DFT results

Within r²SCAN ΔSCF on r²SCAN+rVV10 geometries, a C atom (in C5H5Mg; bonded to H, 2 C and Mg; one of 5 alike) of reacted MgCp2 (split into C5H5Mg (on Rh) and C5H5 (on Rh)) on clean Rh(111) (surface coverage 1.01 nm⁻²) (remark: not checked against measurements; other products may be lower) is found to have an initial-state part of the C 1s shift (relative to C bonded to H, 2 C and Mg in gaseous MgCp2, after adding the adsorbate-free surface's work function) of 0.87 eV.

A C atom (in C10H24N3W; bonded to 3 H and C; one of 6 alike) of reacted W(NtBu)2(NMe2)2 (split into C10H24N3W (on Ru) and C2H6N (on Ru)) on bare Ru(0001) (coverage 0.63 per nm²) was studied in r²SCAN ΔSCF on r²SCAN+rVV10 geometries (remark: not checked against measurements; other products may be lower), where its initial-state part of the C 1s shift (relative to C bonded to 3 H and C in gaseous W(NtBu)2(NMe2)2, after adding the adsorbate-free surface's work function) equals 1.80 eV.

Within r²SCAN ΔSCF on r²SCAN+rVV10 geometries, a C atom (in C4HF5, which has no bond to the surface; bonded to 2 F and C; one of 2 alike) of reacted hexafluorobutadiene (split into C4HF5 (with H from the slab, with no bond to the surface) and HF (with H from the slab, with no bond to the surface)) on (111)-oriented TiN with O on every N site of the next growth layer and H attached to one of every three such O atoms (surface coverage 1.08 nm⁻²) (remark: not checked against measurements; an idealized termination; other products may be lower) is found to have an initial-state part of the C 1s XPS chemical shift relative to carbon with 2 F and one C as bonded neighbors in C₄F₆ vapor (work function of the surface before adsorption added) of -2.34 eV.

A C atom (bonded to 3 H and N; C-N 1.45 Å; one of 4 alike) of intact adsorbed HfCp(NMe2)3 on Ir(111)-(2×2) with 0.25 ML of O in fcc sites (surface coverage 0.98 nm⁻²) was studied in r²SCAN ΔSCF on r²SCAN+rVV10 geometries (remark: not checked against measurements), where its initial-state part of the C 1s shift (relative to C bonded to 3 H and N in gaseous HfCp(NMe2)3, after adding the adsorbate-free surface's work function) equals 1.65 eV.

A C atom (bonded to 2 O and C) of intact adsorbed EtCOOH on dried a-SiO₂ slab with a free OH coverage of 1.4 nm⁻² and strained Si exposed at the surface (surface coverage 0.69 nm⁻²) was studied in r²SCAN ΔSCF on r²SCAN+rVV10 geometries (remark: not checked against measurements; one small patch, and a learned potential made the glass; the surface is metastable, as it has a lower form; at best metastable, as a reacted form is lower), where its initial-state part of the C 1s shift (relative to C bonded to 2 O and C in gaseous EtCOOH) equals 2.19 eV.

A C atom (bonded to 3 H and Si; one of 4 alike) of intact adsorbed SiMe3(NHSiMe3) on bare C54-TiSi2(001) (coverage 0.64 per nm²) was studied in r²SCAN ΔSCF on r²SCAN+rVV10 geometries (remark: not checked against measurements; the thin slab distorts; the surface is metastable, as it has a lower form; a bond of the surface opens), where its initial-state part of the C 1s shift (relative to C bonded to 3 H and Si in gaseous SiMe3(NHSiMe3), after adding the adsorbate-free surface's work function) equals 0.75 eV.

Within r²SCAN ΔSCF on r²SCAN+rVV10 geometries, a C atom (bonded to 3 H and Hf) of intact adsorbed HfCp2Me2 on 0.5 ML O(3-fold hollow)/Mo(110)-(2×1) (surface coverage 0.89 nm⁻²) (remark: not checked against measurements; at best metastable, as a reacted form is lower) is found to have an initial-state part of the C 1s shift (relative to C bonded to 3 H and Hf in gaseous HfCp2Me2, after adding the adsorbate-free surface's work function) of 1.82 eV.

Within PBEsol ΔSCF on HSE06 geometries, a C atom (bonded to 4 Si at 1.87 to 1.93 Å; 1.9 Å from the defect's centre; 1.3 Å into the 4H-SiC from the interface at the Si face (0001) of 4H-SiC) at a Si dangling bond (backed by three C) (charge 0; spin moment 1 μB; 0.7 Å into the 4H-SiC from the interface at the Si face (0001) of 4H-SiC) in a stack of nitrided SiO2 on the polar faces of 4H-SiC (remark: atoms' shifts narrowly missed their lab check; one small model of the interface) is found to have an initial-state part of ΔEB(C 1s) w.r.t. the mean EB of interior sites in 4H-SiC with the defect absent of 0.26 eV and a total minus initial-state C 1s core-level shift, both referenced to the mean line inside defect-free 4H-SiC of 0.01 eV.